Task: estimate the RPBE on r2SCAN geometries result for an Be atom occupying an Ni site in amorphous Ni50Ta50 (site-averaged) (remark: not checked against measurements; a learned potential made the glass; only 2 sites gave a value).
Answer: substitution energy (against bulk Be and bulk Ni) 0.15 eV

Q: What does r2SCAN+rVV10 give for a rearranged form of fluorinated α-Al2O3(1-102), with terminal F and bridging F, after replacing 3.3 O per nm² by 2 F each (surface area of 1.22 nm² per cell) (remark: a rebuilt layer, which a real surface needn't reach)?
A: The mean Bader charge before the modification (surface Al bonded to 1 F of the added atoms) is 2.61 e, the mean Bader charge after the modification (surface Al bonded to 1 F of the added atoms) is 2.62 e, the mean length of the intact back bonds to F, O before the modification (surface Al bonded to 1 F of the added atoms) is 1.819 Å and the mean length of the intact back bonds to F, O after the modification (surface Al bonded to 1 F of the added atoms) is 1.857 Å.

Task: estimate the HISS result for a defect pair of an arsenic vacancy and gallium-site beryllium (VAs–BeGa) in gallium arsenide (spin magnetic moments of 0 and 1 μB in charge states 0 and -1, respectively, metastable in charge state 0) (remark: one charge is never the lowest (negative U); such values missed their lab check).
Answer: emission width at 0 K (hole capture at charge -1) 0.15 eV

Q: What does rev-vdW-DF2//r2SCAN+rVV10 give for the removal of one surface atom as GeCl(g) on Ge(100)-(2×1) passivated with one H per dimer atom, in which 3.1 H/nm² have been swapped for Cl (surface area of 1.28 nm² per cell) (remark: not checked against measurements; an upper bound)?
A: The removal energy (at the easiest site found, with any ligands taken from the surface) is 4.34 eV.